At the HSE06 level, the (100) surface of Ir$_3$CuZn$_4$ (I4/mmm, tetragonal) (4.2 Å slab) (remark: doubtful: it includes the strain energy of another functional's geometry) shows a surface energy of 1.71 J/m2.

According to PBEsol, the (100) surface of HfNiSi$_3$ (Cmmm, orthorhombic) (5.8 Å slab) has a theoretical band gap of 0.00 eV.

According to HSE06, a Cd dopant on an Al site in CTAS (Ca$_3$Al$_3$Si$_2$TaO$_{14}$) (site fraction 1/9) has a theoretical widest gap near the Fermi level of 4.951 eV, a theoretical gap between filled and empty levels of 1.143 eV, a net spin moment of the cell of 1 μB and a largest spin moment on one atom of 0.342 μB.

According to r2SCAN, the (100) surface of LiBaGaP$_2$ (C2/m, monoclinic) (10.8 Å slab) has a theoretical band gap of 0.78 eV.

According to r2SCAN, CuNi$_5$Te$_8$ (I$\bar{4}$m2, tetragonal) has a lattice constant a of 7.583 Å and a lattice constant c of 10.74 Å.

At the r2SCAN level, an atomically thin sheet of Nb$_2$CSe$_2$ shows a lattice constant a of 3.335 Å and a height between the outermost atoms of 5.889 Å.

At the MACE-MPA-0 (machine-learned potential) level, Au3AgZn4 (R-3m) shows an energy of formation of -0.18 eV/atom.

According to r2SCAN+D3(BJ), an atomically thin sheet of Hf$_2$TiSe$_6$ (P$\bar{3}$1m, trigonal) (thickness of 4 layers) has an electron affinity of 5.34 eV.

At the SevenNet-0 (machine-learned potential) level, HfZrNb$_4$Al$_8$ (P4/mmm, tetragonal) shows a transverse speed of sound in a polycrystal of 2.074 km/s and an elastic Debye temperature of 267.6 K.

At the HISS level, the (110) surface of Ag2In2GeO6 (C2/m) (9.4 Å film) shows an electron affinity of 3.42 eV.

According to r2SCAN, the (100) surface of AgSn$_4$Sb$_5$ (I4/mmm, tetragonal) (8.5 Å slab) has a density of states within about 0.2 eV of the Fermi level of 0.266 states/eV per atom.

At the r2SCAN level, an In dopant on a Ge site in SrMn$_2$Ge$_2$ (I4/mmm, tetragonal) (site fraction 1/10) shows a density of states within about 0.4 eV of the Fermi level of 0.407 states/eV per atom, a spin polarisation near the Fermi level of 0.84 %, a net spin moment of the cell of 39.17 μB and a largest spin moment on one atom of 4.042 μB.

At the HSE06 level, a neutral Al-site vacancy (site 1 of 3) in WAl$_3$ (Pmm2, orthorhombic) (aluminum-rich, 32 atoms/cell) (remark: doubtful: it includes the strain energy of another functional's geometry) shows a defect formation energy of 1.25 eV.

According to PBEsol+SOC, the (110) surface of TiNbMnRu (P4mm, tetragonal) (6.4 Å slab) (remark: doubtful: it includes the strain energy of another functional's geometry) has a surface energy of 2.97 J/m2.

At the r2SCAN level, the (11$\bar{2}$0) surface of Mn$_2$Rh$_3$Ge (P$\bar{3}$m1, trigonal) (8.5 Å slab) shows a net moment of 1.58 μB/atom.

According to DD-r2SCANH, HP-clinoenstatite magnesium metasilicate has a theoretical widest gap near the Fermi level of 8.931 eV and a theoretical gap between filled and empty levels of 8.931 eV. As measured, MgSiO3 (enstatite, Pbca) has a band gap of 8.8 eV (300 K, normal-incidence specular reflectance).

At the MS1 level, an atomically thin sheet of MoSSe (R3m, rhombohedral) (thickness of 4 layers) shows a hole mass (harmonic mean over directions) of 0.954 m_e.

According to PBEsol, GaAl$_4$As$_5$ (I$\bar{4}$m2, tetragonal) has a hole mass (harmonic mean over directions) of 0.203 m_e, a shear modulus (Hill average) of 40.26 GPa, a Young's modulus (Hill average) of 101.7 GPa, a Poisson's ratio (Hill average) of 0.264 and a Vickers hardness (empirical estimate) of 6.079 GPa.

At the PBEsol level, a neutral Mg vacancy in MgSc3Au2 (Pmc21) (24-atom cell, from the pure elements) shows a defect formation energy of 1.89 eV.

According to SevenNet-l3i5 (machine-learned potential), Zn substituting for In (site 1 of 2) in ScInAlN3 (P3m1) (1 in 6) has a substitution energy of 0.63 eV.

At the PBEsol level, PdNiGe (P21/m) shows a density of states within about 0.4 eV of the Fermi level of 0.233 states/eV per atom.

According to HSE06, an Al dopant on a Ga site in rhombohedral lanthanum gallate (R$\bar{3}$c, rhombohedral) (site fraction 1/8) has a theoretical widest gap near the Fermi level of 5.758 eV and a theoretical gap between filled and empty levels of 5.758 eV. In experiments on undoped LaGaO3 (orthorhombic perovskite, Pnma), the band gap is 4.4 eV.

According to PET-OMat-S (machine-learned potential), LiAgHgBr$_4$ (I$\bar{4}$, tetragonal) has a volume of 32.6 Å³/atom.

At the PET-MAD-S 1.6 (machine-learned potential) level, the (100) surface of SrPd2GaSn (P4/nmm) (6.9 Å film) shows a surface energy of 0.92 J/m2.

According to PBEsol, CaAuZn$_3$ (I4mm, tetragonal) has a volume of 18.8 Å³/atom.

At the r2SCAN level, the (11-20) surface of PbVAsO6 (P312) (10.0 Å film) shows an ionization energy of 7.22 eV.

According to TM, a Se dopant on a P site (next to 3 Hf and 3 Zr) in HfZr$_3$Sb$_2$P$_2$ (P3m1, trigonal) (site fraction 1/8) has a substitution energy of 0.65 eV.

According to TM, the (100) surface of RbKPtTe2 (Imm2) (8.0 Å film) has a work function of 3.40 eV.

At the r2SCAN level, the (010) surface of WPt$_5$ (Cmmm, orthorhombic) (5.9 Å slab) shows a mean distance to the nearest neighbour of 2.685 Å, a distance between the film's outermost nuclei of 3.675 Å and a shortest distance between two atoms of 2.683 Å.

According to LDA, the (110) surface of Y$_3$Te$_2$Se (I4/mmm, tetragonal) (8.9 Å slab) has a density of states within about 0.2 eV of the Fermi level of 0.565 states/eV per atom.

At the LDA level, the (001) surface of PtBiSb (P2$_1$3, cubic) (13.2 Å slab) shows a theoretical band gap of 0.00 eV.

At the LDA level, Na substituting for Ca in CaB2C2 (I4/mcm) (1 in 8) (remark: doubtful: it includes the strain energy of another functional's geometry) shows a substitution energy of 3.00 eV.